Janus monolayer of SnS-type SnSiSe₂ with the SiSe half above and the SnSe half below, single-domain polarization reversal in a frozen cell, reaction coordinate s = path length in all-atom coordinates
functional: r²SCAN+rVV10
remark: not checked against measurements
polar displacement of the metal atoms along the armchair direction at s = 0.3 Å: 0.48 Å
polar displacement of the metal atoms along the armchair direction at s = 0.73 Å: 0.18 Å
polar displacement of the metal atoms along the armchair direction at s = 1.04 Å: 0.16 Å
polar displacement of the metal atoms along the armchair direction at s = 1.35 Å: 0.11 Å
polar displacement of the metal atoms along the armchair direction at s = 1.71 Å: 0.16 Å
polar displacement of the metal atoms along the armchair direction at s = 2.04 Å: 0.06 Å

rhombohedral InGaZnO₄ (R3m) with I substituting for 6.25% of the O (3.1×10²¹ dopants per cm³), separate Ga and Zn layers, neutral dopants (periodic supercell), site neighbored by 1 Ga and 3 Zn, pristine r2SCAN lattice, spin-orbit coupling excluded
functional: TASK on r²SCAN geometries
remark: not checked against measurements; the structure may be peculiar to so small a cell; its carriers are neither clearly free nor bound; the valence band edge is ill-defined
average energy of the I p states in the valence band relative to the VB edge: -0.16 eV
bottom of the I p level in the valence band (above the valence band edge): -0.54 eV
highest energy of the I p-derived level in the valence band, above the VBM: 0.08 eV
I p-level occupancy in the valence band: 100 %
share on I of the I p level in the valence band: 29 %

monoclinic HfO₂ (P2₁/c, #14), nitrogen interstitial paired with hafnium-site zirconium, charge +2, spin 1/2, about C1 symmetry, nucleus: Hf with 7 O at 2.02 to 2.24 Å and 1 N at 2.59 Å, 2.59 Å from the atom with the most spin
functional: r²SCAN on HSE06 geometries
local spin population from Voronoi analysis: 0.001 electrons

α-quartz SiO₂, oxygen-site sulfur paired with silicon-site magnesium, charge -1, spin 1/2, about C1 symmetry, nucleus: Mg with 3 O at 1.83 to 1.89 Å and 1 S at 2.53 Å, part of the defect, 2.53 Å from the atom with the most spin
functional: r²SCAN on HSE06 geometries
²⁵Mg quadrupolar coupling constant CQ: 27.1 MHz
local spin population from Voronoi analysis: -0.003 electrons

SiH₃Cl* → SiH₃* + Cl* on Si-terminated TaSi₂(101̄2) with 9.2 Cl nm⁻² preadsorbed, 1.53 nm² surface supercell
functional: optB88-vdW//rev-vdW-DF2
remark: the same calculation in rev-vdW-DF2 missed its lab check on clean surfaces' barriers; the layer has a lower arrangement that the search missed; the barrier may be too high, as the path starts above the reactants' lowest state; the surface itself rearranges; counts from the reactant's rearranged layer; the top may be too high, as its layer is in a higher form than the reactant's; may include a further rebuilding of the surface; the layer is metastable; it binds differently on the clean surface
transition-state destabilization relative to the clean surface, both energies referenced to the gas (positive = less stable): 3.10 eV

a single Re adatom on Fe(100)
functional: RPBE
shortest distance to an Fe atom at the most stable adsorption site: 2.39 Å
height above the topmost atom of the clean surface at the most stable adsorption site: 1.33 Å
net Bader charge at the lowest-energy adsorption site: -0.43 e
magnitude of the adatom's Hirshfeld magnetic moment (spin only) at the lowest-energy site: 0.04 Bohr magnetons

aqueous AlCl₂(H₂O)-PH₂ + HF reaction (Al–P cleavage, AlP cluster model), plus 3 explicit H2O, etchant conc. 1 M, route beginning with attachment of the incoming group to the metal
functional: ωB97M-V/C-PCM//B3LYP-D4
remark: this method missed its lab check; includes the metal's uptake of water; the metal may hold too few waters
Gibbs free energy of association of the separated reactants into the reactant complex at 25 °C: 0.4 kJ/mol
ΔG_TS1 relative to infinitely separated reactants (transfer of 3 H), 25 °C: -3.5 kJ/mol
ΔG_rel of the first intermediate vs. separated reactants, bond still intact, metal without any new group except water, 25 °C: -84.5 kJ/mol
ΔG‡ of TS2 (Al–F bond making with H transfer, 25 °C) measured from the separated reactants: -24.7 kJ/mol
relative free energy of the bond-intact second intermediate bearing a new non-aqua ligand on the metal (25 °C, sum of isolated reactants set to zero): -115.7 kJ/mol
Gibbs energy ΔG of the post-reactive complex relative to the reactants at infinite separation (25 °C): -126.7 kJ/mol

amorphous indium tin zinc oxide (In:Sn:Zn = 3:1:2 in atomic ratio) with interstitial hydrogen, site average, O bonded to 1×In + 3×Zn
functional: r2SCAN
remark: a learned potential made the glass; not checked against measurements
ΔE_site relative to the average oxygen site (charge +1): -0.16 eV

otherwise H-passivated Si(001)-2×1 surface, reaction GeCl4(g) → GeCl3* + Cl* (dissociative adsorption) at neighbouring atoms of two dimers in one row (bare Si and bare Si), surface cell area 2.36 nm²
functional: transition-state theory on r²SCAN+rVV10
remark: this method missed its lab check on barriers; a lower path may exist
lg(r/s⁻¹) per free surface site, gas → TS, 1 Torr, 400 °C: 2.6
lg(r/s⁻¹) per free surface site, gas → TS, 1 Torr, 600 °C: 2.5
lg(r/s⁻¹) per free surface site, gas → TS, 1 Torr, 800 °C: 2.5
lg(r/s⁻¹) per free surface site, gas → TS, 1 Torr, 1000 °C: 2.5
log10 k (s⁻¹) for barrier crossing from the adsorbed state, 400 °C: 11.2
log10 k (s⁻¹) for barrier crossing from the adsorbed state, 600 °C: 11.5

Zn solute at the Σ3 (111)[11̄0] STGB in fcc Rh, most favorable segregation site, 1 solute per 0.75 nm²
functional: r2SCAN
shortest Zn–Rh interatomic distance involving the solute: 2.69 Å
atoms-in-molecules (AIM) charge of the Zn solute atom: 0.51 e
atomic volume of the Zn solute (Voronoi): 13.7 Å3

cyclo[CH2CH2CH2CHCH] adsorbed on Pt(111)
functional: detailed balance with unit sticking on rev-vdW-DF2
remark: this method missed its lab check on binding energies
base-10 logarithm of the desorption rate constant in s⁻¹ at 200 °C: 0.6
base-10 logarithm of the desorption rate constant in s⁻¹ at 300 °C: 3.6
base-10 logarithm of the desorption rate constant in s⁻¹ at 400 °C: 5.7

amorphous In-Ga-Zn-O (In:Ga:Zn = 2:3:1), In atom (bonded to 6 O; 3.87 Å from the defect) (the lower in coupling of 2 such) at an O vacancy with one H 5.5 Å away (charge +1; as H on metal; the missing O was bonded to 1 In and 2 Ga; the metals nearest to the vacant site are Ga at 1.8 Å, Ga at 2.1 Å, In at 2.3 Å, Ga at 2.8 Å and Ga at 3.3 Å)
functional: r2SCAN
remark: such values missed their lab check, which had only other elements; a learned potential made the glass
¹¹⁵In NQCC (C_Q): -379 MHz
asymmetry ηQ of the quadrupole coupling tensor: 0.43